DFT results

Compound	Symmetry	Case	Functional	Remark	Result
monoclinic HfO2	No. 14	C–Si defect pair (C_O–Si_Hf), O site in a shell of 4 Hf, mean radius 2.20 Å, charge states -1 and -2 with net moments of 1 μB and 0 μB respectively	HISS	one charge is never the lowest (negative U); the host also self-traps holes; such barriers missed their lab check, and real ones can be far lower	Marcus barrier height for hole trapping at the defect with charge -2 1.88 eV
beta-Si3N4	P63/m	interstitial O next to interstitial O, net spin 0 μB at charge 0 and 1 μB at charge -1, in a metastable form at charge -1	HSE06	a lower electronic state was found; other motions may carry the capture; such barriers missed their lab check, and real ones can be far lower	Marcus-theory energy barrier to electron capture, initial charge 0 0.95 eV
alpha-quartz SiO2	-	P–H defect pair (P_Si–H_i), total magnetization (μB): 1 for q = +1, 0 for q = 0, metastable minimum for q = 0	HISS	it has rearranged away from the named sites; one charge is never the lowest (negative U); one vibration describes it poorly; such barriers missed their lab check, and real ones can be far lower	Marcus-theory energy barrier to electron capture, initial charge +1 1.44 eV; classical activation energy for hole capture at charge 0, from the CC diagram 0.99 eV; Marcus barrier height for hole trapping at the defect with charge 0 0.25 eV
HfZrO4	Pc	Mg on Hf's site next to a vacancy of O, on the O site with 2 Hf + 1 Zr neighbours at a mean 2.11 Å, net spin 1 μB at charge +1 and 0 μB at charge 0	HSE06	one charge is never the lowest (negative U); from an extrapolated curve; such barriers missed their lab check, and real ones can be far lower	Marcus-theory energy barrier to electron capture, initial charge +1 2.46 eV
β-Ga2O3	C2/m	Ca on Ga's site next to a vacancy of O, on the O site with 3 Ga neighbours at a mean 1.91 Å and the Ga site with 6 O neighbours at a mean 2.00 Å, net spin 1 μB at charge +2 and 0 μB at charge +1, in a metastable form at charge +2	DD-r2SCAN	the carrier changes its orbital on the way; the host also self-traps holes; such barriers missed their lab check, and real ones can be far lower	Marcus barrier height for hole trapping at the defect with charge +1 0.02 eV
monoclinic ZrO2	No. 14	As incorporated on the O sublattice (As_O), on O bonded to 3 Zr at 2.09 Å on average, magnetization 0 μB per cell at charge +5 and 1 μB per cell at charge +4, not the lowest-energy form at charge +4	HISS	it has rearranged away from the named sites; one charge is never the lowest (negative U); such barriers missed their lab check, and real ones can be far lower	Marcus-theory energy barrier to electron capture, initial charge +5 0.42 eV